DFT results

When ordered In0.5Ga0.5AlO3 (space group C2/c, No. 15) is calculated with r2SCAN meta-GGA, the B_0 is 125 GPa.